Calculated properties

DFT (PBEsol) run on (101)-oriented alpha-cristobalite SiO2 with 4.9 Q3 Si-OH surface sites per nm², band of the Ta-O stretch of OH bonded to Ta (one mode per cell) at the reacting site after the step Ta-O-H* + HfCl4 → Ta-O-HfCl3* + HCl (earlier: TaCl5 binds at O-H and loses Cl as HCl, then H2O replaces the grafted group's Cl with OH, releasing HCl (four times)), slab model with a cell area of 1.6 nm² (remark: the product may have lower forms) finished: average length of the stretching bonds = 1.867 Å